* In₃P₂As [C222, no. 21]: GFN1-xTB (tight binding) shear modulus (Hill average) 20.63 GPa, Young's modulus (Hill average) 55.74 GPa, Poisson's ratio (Hill average) 0.351, Vickers hardness (empirical estimate) 3.114 GPa, longitudinal speed of sound in a polycrystal 4.271 km/s, transverse speed of sound in a polycrystal 2.045 km/s
* Sc₄HfNbCo₆ [I4/mmm, no. 139]: SevenNet-0 (machine-learned potential) shear modulus (Hill average) 18.92 GPa, Young's modulus (Hill average) 54.10 GPa, elastic constant C11 172.4 GPa, elastic constant C12 107.2 GPa, elastic constant C13 109.7 GPa, elastic constant C33 157.6 GPa
* ScIr₂CuB₂ [Cmmm, no. 65]: PET-OMat-S (machine-learned potential) shear modulus (Hill average) 99.72 GPa, Young's modulus (Hill average) 257.9 GPa, Poisson's ratio (Hill average) 0.293, longitudinal speed of sound in a polycrystal 5.475 km/s, transverse speed of sound in a polycrystal 2.962 km/s, elastic Debye temperature 423.7 K
* KInW₂O₈ [P3̄m1, no. 164]: PET-OMat-S (machine-learned potential) shear modulus (Hill average) 17.30 GPa, Young's modulus (Hill average) 43.64 GPa, elastic constant C11 81.74 GPa, elastic constant C12 36.46 GPa, elastic constant C13 12.64 GPa, elastic constant C33 30.67 GPa
* In5N3As2 [R3m]: PET-OMat-S (machine-learned potential) shear modulus (Hill average) 26.69 GPa, Young's modulus (Hill average) 71.41 GPa, elastic constant C11 106.2 GPa, elastic constant C12 55.56 GPa, elastic constant C13 49.51 GPa, elastic constant C33 143.1 GPa
* Ru₅TiSi₄ [P4/mmm, no. 123]: SevenNet-l3i5 (machine-learned potential) shear modulus (Hill average) 60.84 GPa, Young's modulus (Hill average) 168.9 GPa, elastic constant C11 332.0 GPa, elastic constant C12 207.4 GPa, elastic constant C13 214.9 GPa, elastic constant C33 319.0 GPa
* CaWF₆ [P312, no. 149]: PET-MAD-S 1.6 (machine-learned potential) shear modulus (Hill average) 12.77 GPa, Young's modulus (Hill average) 33.96 GPa, elastic constant C11 35.50 GPa, elastic constant C12 24.56 GPa, elastic constant C13 33.58 GPa, elastic constant C33 75.69 GPa
* GaAsSSe₃ [P1, no. 1]: PBEsol shear modulus (Hill average) 12.17 GPa, Young's modulus (Hill average) 30.46 GPa, Poisson's ratio (Hill average) 0.252, longitudinal speed of sound in a polycrystal 2.841 km/s, transverse speed of sound in a polycrystal 1.637 km/s
* NaCu₂PSe₄ [I4̄2m, no. 121]: PET-OMAD-S (machine-learned potential) shear modulus (Hill average) 17.00 GPa, Young's modulus (Hill average) 45.89 GPa, elastic constant C11 79.48 GPa, elastic constant C12 51.71 GPa, elastic constant C13 42.08 GPa, elastic constant C33 50.88 GPa
* AuCu₅Sn₂ [I4/mmm, no. 139]: MACE-MPA-0 (machine-learned potential) shear modulus (Hill average) 27.95 GPa, Young's modulus (Hill average) 77.29 GPa, elastic constant C11 140.8 GPa, elastic constant C12 92.98 GPa, elastic constant C13 95.72 GPa, elastic constant C33 137.1 GPa
* Ti₂VSi₆ [C222, no. 21]: PET-OMat-S (machine-learned potential) shear modulus (Hill average) 111.5 GPa, Young's modulus (Hill average) 268.4 GPa, Poisson's ratio (Hill average) 0.203, longitudinal speed of sound in a polycrystal 8.390 km/s, transverse speed of sound in a polycrystal 5.120 km/s, elastic Debye temperature 704.0 K
* Sc₂CuGa₃ [P3m1, no. 156]: MACE-MPA-0 (machine-learned potential) shear modulus (Hill average) 58.57 GPa, Young's modulus (Hill average) 141.1 GPa, elastic constant C11 176.5 GPa, elastic constant C12 51.31 GPa, elastic constant C13 44.54 GPa, elastic constant C33 105.1 GPa
* Ta₃Ir₅ [Amm2, no. 38]: MACE-MPA-0 (machine-learned potential) shear modulus (Hill average) 121.3 GPa, Young's modulus (Hill average) 323.8 GPa, Poisson's ratio (Hill average) 0.334, longitudinal speed of sound in a polycrystal 4.918 km/s, transverse speed of sound in a polycrystal 2.454 km/s, elastic Debye temperature 328.8 K
* Ca₂LaAgF₈ [I4/mmm, no. 139]: PET-MAD-S 1.6 (machine-learned potential) shear modulus (Hill average) 36.18 GPa, Young's modulus (Hill average) 94.04 GPa, elastic constant C11 128.4 GPa, elastic constant C12 44.15 GPa, elastic constant C13 52.28 GPa, elastic constant C33 153.1 GPa
* Rb₄Br₃I [Cmmm, no. 65]: PBEsol shear modulus (Hill average) 6.45 GPa, Young's modulus (Hill average) 16.61 GPa, Poisson's ratio (Hill average) 0.287, longitudinal speed of sound in a polycrystal 2.491 km/s, transverse speed of sound in a polycrystal 1.360 km/s
* W₂Ir₃Zn [P4/mmm, no. 123]: PET-OMat-S (machine-learned potential) shear modulus (Hill average) 138.8 GPa, Young's modulus (Hill average) 354.2 GPa, elastic constant C11 517.9 GPa, elastic constant C12 116.3 GPa, elastic constant C13 185.5 GPa, elastic constant C33 368.6 GPa